crystal & symmetry & system & functional & mean density of states in a window of roughly ±0.4 eV centred on E$_F$ [states/eV per atom] \\
\hline
Y$_3$RhAl$_3$Sn$_2$ & #157 & neutral aluminum-on-yttrium antisite defect, 27-atom cell & optB88-vdW & 0.381 \\
Hf$_2$Cr$_3$Ir & #194 & titanium substitutional on hafnium, 8.33% Ti & TM & 0.941 \\
La$_3$Ru$_2$Zn$_9$ & #12 & - & HSE06 & 0.525 \\
TaB2 & P-3m1 & Re substituting for Ta, 1 in 18 & vdW-DF3-opt1 & 0.346 \\